First-principles data

- a Mo vacancy near the interface of amorphous HfO2 on monolayer MoS2, 3.0 Å into the monolayer MoS2 from interface 1, at a site bonded to 6 S: TASK (remark: one site in one model; shallow levels aren't counted; includes a wider rearrangement of the stack; the carrier is trapped on other atoms nearby) lowest-energy charge state when the Fermi level lies at the monolayer MoS2 valence-band edge 4 e, net charge of the most stable defect state when the Fermi level is aligned with the CBM of the MoS2 monolayer -2 e